Calculated properties

[rev-vdW-DF2//r2SCAN+rVV10] fluorinated β-Ga2O3(010) with 11.6 F/nm², reaction Ga(Me2amd)2* + F* → Ga vacancy + GaF(Me2amd)2(g) (Me2amd = N,N'-dimethylacetamidinate) at a top Ga atom (originally bonded to 3 F and 2 O), 1.37 nm^2 surface supercell (remark: not checked against measurements; a state may be metastable; the surface is metastable, as it has a lower form): desorption energy of the volatile etch product = 4.51 eV
[RPBE//r2SCAN+rVV10] chlorinated monoclinic HfO2(-111) surface at a Cl coverage of 9.2 nm⁻², reaction HfBr3* + Cl* → Hf vacancy + HfClBr3(g) at a top Hf atom (originally bonded to 4 O and 3 Cl), 1.31 nm^2 surface supercell (remark: not checked against measurements; includes the strain of a crowded layer; may include a rearrangement of the surface): desorption energy of the volatile etch product = -0.76 eV
[rev-vdW-DF2//r2SCAN+rVV10] In2O3 (bixbyite), (111) surface, no adsorbates, reaction InCl3(N2H4)2* + 3 H* (on O) → In vacancy holding 3 H + InCl3(N2H4)2(g) at a top In atom (originally bonded to 5 O), 1.78 nm^2 surface supercell (remark: not checked against measurements; a state may be metastable): desorption energy of the volatile etch product = 2.87 eV
[rev-vdW-DF2//r2SCAN+rVV10] HfF4(100) with one added HfF4 unit, reaction Hf(PMe3)* + 4 F* → HfF4(PMe3)(g) at the added Hf atom (originally bonded to 6 F), 1.52 nm² cell (remark: not checked against measurements): desorption energy of the volatile etch product = 1.91 eV
[RPBE//r2SCAN+rVV10] InF3(01-12), reaction In(NMe2)3* → In vacancy + In(NMe2)3(g) at a top In atom (originally bonded to 6 F), 1.17 nm² cell (remark: not checked against measurements; a state may be metastable): desorption energy of the volatile etch product = 2.14 eV
[ωB97M-V//r2SCAN+rVV10] (001) surface of SnF4, reaction Sn* + 4 F* → Sn vacancy + SnF4(g) at a top Sn atom (originally bonded to 6 F), 1.65 nm^2 surface supercell (remark: not checked against measurements): desorption energy of the volatile etch product = 4.30 eV
[rev-vdW-DF2//r2SCAN+rVV10] β-ZrF4(100) slab, reaction Zr(NH2)2* + 2 F* → Zr vacancy + ZrF2(NH2)2(g) at a top Zr atom (originally bonded to 6 F), 1.54 nm^2 surface supercell (remark: not checked against measurements; a state may be metastable): desorption energy of the volatile etch product = 3.29 eV
[rev-vdW-DF2//r2SCAN+rVV10] bare NiO(100) surface, reaction Ni(CH3COO)2* + 2 H* (on O) → Ni vacancy holding 2 H + Ni(CH3COO)2(g) at a top Ni atom (originally bonded to 5 O), 1.38 nm^2 surface supercell (remark: not checked against measurements; a structure isn't fully relaxed; another spin state is close in energy): desorption energy of the volatile etch product = 2.09 eV
[HSE06-D3(BJ)//r2SCAN+rVV10] CaF2(111), reaction Ca(NH3)* + 2 F* → Ca vacancy + CaF2(NH3)(g) at a top Ca atom (originally bonded to 7 F), 1.52 nm² cell (remark: not checked against measurements): desorption energy of the volatile etch product = 6.13 eV
[RPBE//r2SCAN+rVV10] α-AlF3(11-20), reaction Al(Me2amd)2* + F* → Al vacancy + AlF(Me2amd)2(g) (Me2amd = N,N'-dimethylacetamidinate) at a top Al atom (originally bonded to 5 F), 1.39 nm^2 surface supercell (remark: not checked against measurements): desorption energy of the volatile etch product = 1.56 eV
[RPBE//r2SCAN+rVV10] fluorinated α-phase Al2O3(0001) with 10.2 F per square nanometre, reaction Al(py)2* + 3 F* → Al vacancy + AlF3(py)2(g) (py = pyridine) at a top Al atom (originally bonded to 3 F and 3 O), rebuilt surface structure, A_cell = 1.37 nm² (remark: not checked against measurements; a state may be metastable; the starting site has a lower form; the surface has many rebuilt forms, and lower ones may exist): desorption energy of the volatile etch product = 1.85 eV
[r2SCAN+rVV10] (10-14) surface of MgCl2, reaction Mg(CH3)2* → Mg vacancy + Mg(CH3)2(g) at a top Mg atom (originally bonded to 5 Cl), 1.56 nm^2 surface supercell (remark: not checked against measurements): desorption energy of the volatile etch product = 2.34 eV
[RPBE//r2SCAN+rVV10] (10-14) surface of MnCl2, reaction Mn(CO)2* + 2 Cl* → Mn vacancy + MnCl2(CO)2(g) at a top Mn atom (originally bonded to 5 Cl), 1.58 nm^2 surface supercell (remark: not checked against measurements; a state may be metastable; another spin state is close in energy): desorption energy of the volatile etch product = 0.07 eV
[r2SCAN+rVV10] β-ZrF4(100) slab, reaction Zr(py)2* + 4 F* → Zr vacancy + ZrF4(py)2(g) (py = pyridine) at a top Zr atom (originally bonded to 6 F), 1.54 nm^2 surface supercell (remark: not checked against measurements; a state may be metastable): desorption energy of the volatile etch product = 4.25 eV
[r2SCAN+rVV10] (0001) surface of LaF3, reaction La(SCH3)* + 2 F* → La vacancy + LaF2(SCH3)(g) at a top La atom (originally bonded to 9 F), 1.33 nm^2 surface supercell (remark: not checked against measurements): desorption energy of the volatile etch product = 6.58 eV
[r2SCAN+rVV10] Rh(111) carrying one adatom, reaction Rh(HCOO)* → Rh(HCOO)(g) at the added Rh atom (originally bonded to 3 Rh), 1.55 nm^2 surface supercell (remark: not checked against measurements; its electronic state is in doubt; r2SCAN+rVV10's magnetism here may be an artefact): desorption energy of the volatile etch product = 4.47 eV
[ωB97M-V//r2SCAN+rVV10] (110) surface of ZnF2, reaction Zn(HCOO)* + F* → Zn vacancy + ZnF(HCOO)(g) at a top Zn atom (originally bonded to 5 F), 1.65 nm^2 surface supercell (remark: not checked against measurements): desorption energy of the volatile etch product = 4.29 eV
[r2SCAN+rVV10] bare monoclinic ZrO2(-111), reaction Zr(acac)4* + 4 H* (on O) → Zr vacancy holding 4 H + Zr(acac)4(g) at a top Zr atom (originally bonded to 6 O), 1.33 nm² cell (remark: not checked against measurements; a state may be metastable; crowded by its periodic images): desorption energy of the volatile etch product = 3.98 eV
[rev-vdW-DF2//r2SCAN+rVV10] δ-ZnCl2(100), reaction Zn(CO)2* + 2 Cl* → Zn vacancy + ZnCl2(CO)2(g) at a top Zn atom (originally bonded to 4 Cl), 1.82 nm² cell (remark: not checked against measurements; a state may be metastable): desorption energy of the volatile etch product = 1.70 eV
[RPBE//r2SCAN+rVV10] Co(0001) carrying one adatom, reaction Co(Me2amd)2* → Co(Me2amd)2(g) (Me2amd = N,N'-dimethylacetamidinate) at the added Co atom (originally bonded to 3 Co), 1.31 nm^2 surface supercell (remark: not checked against measurements; a state may be metastable; another spin state is close in energy): desorption energy of the volatile etch product = 1.07 eV
[RPBE//r2SCAN+rVV10] Cu(111) carrying one adatom, reaction CuCl(PEt3)* → CuCl(PEt3)(g) at the added Cu atom (originally bonded to 3 Cu), 1.37 nm^2 surface supercell (remark: not checked against measurements): desorption energy of the volatile etch product = 0.17 eV
[r2SCAN+rVV10] fivefold site of GaF3(01-12), reaction GaI* + 2 F* → Ga vacancy + GaF2I(g) at a top Ga atom (originally bonded to 5 F), 2.01 nm^2 surface supercell (remark: not checked against measurements; a state may be metastable): desorption energy of the volatile etch product = 4.47 eV
[ωB97M-V//r2SCAN+rVV10] fivefold site of ScF3(100), reaction ScCl* + 2 F* → Sc vacancy + ScF2Cl(g) at a top Sc atom (originally bonded to 5 F), 1.62 nm^2 surface supercell (remark: not checked against measurements; the vacancy's form may be peculiar to r2SCAN+rVV10): desorption energy of the volatile etch product = 5.57 eV
[RPBE//r2SCAN+rVV10] (10-14) surface of CoCl2, reaction CoBr* + Cl* → Co vacancy + CoClBr(g) at a top Co atom (originally bonded to 5 Cl), 1.49 nm^2 surface supercell (remark: not checked against measurements): desorption energy of the volatile etch product = 0.80 eV
[r2SCAN+rVV10] YF3(010), reaction Y(py)* + 3 F* → Y vacancy + YF3(py)(g) (py = pyridine) at a top Y atom (originally bonded to 8 F), 1.66 nm² cell (remark: not checked against measurements): desorption energy of the volatile etch product = 6.24 eV
[HSE06-D3(BJ)//r2SCAN+rVV10] fluorinated wurtzite ZnO (10-10) surface with an F coverage of 11.9 nm⁻², reaction Zn(hfac)2* → Zn vacancy + Zn(hfac)2(g) at a top Zn atom (originally bonded to 4 F and 1 O), 1.34 nm^2 surface supercell (remark: not checked against measurements; a structure isn't fully relaxed; the surface is metastable, as it has a lower form): desorption energy of the volatile etch product = 1.87 eV
[ωB97M-V//r2SCAN+rVV10] LiF(100), reaction LiBr* → Li vacancy + LiBr(g) at a top Li atom (originally bonded to 5 F), 1.18 nm² cell (remark: not checked against measurements): desorption energy of the volatile etch product = 3.29 eV
[RPBE//r2SCAN+rVV10] (110) surface of MgF2, reaction MgH* + F* → Mg vacancy + MgHF(g) at a top Mg atom (originally bonded to 5 F), 1.58 nm^2 surface supercell (remark: not checked against measurements; a state may be metastable): desorption energy of the volatile etch product = 3.74 eV
[rev-vdW-DF2//r2SCAN+rVV10] amorphous AlOF, reaction Al(CO)2* + 3 F* → Al vacancy + AlF3(CO)2(g) at a top Al atom (originally bonded to 4 F and 2 O), in a rebuilt form of the surface, 1.39 nm² cell (remark: not checked against measurements; a state may be metastable; one site of one small amorphous model): desorption energy of the volatile etch product = 2.62 eV
[ωB97M-V//r2SCAN+rVV10] (10-14) surface of NiCl2, reaction Ni(tfac)2* → Ni vacancy + Ni(tfac)2(g) (tfac = trifluoroacetylacetonate) at a top Ni atom (originally bonded to 5 Cl), 1.44 nm^2 surface supercell (remark: not checked against measurements; another spin state is close in energy): desorption energy of the volatile etch product = 2.70 eV
[r2SCAN+rVV10] β-PbF2(111) slab, reaction Pb(OCH3)* + F* → Pb vacancy + PbF(OCH3)(g) at a top Pb atom (originally bonded to 7 F), 1.35 nm^2 surface supercell (remark: not checked against measurements; the vacancy's form may be peculiar to r2SCAN+rVV10): desorption energy of the volatile etch product = 2.76 eV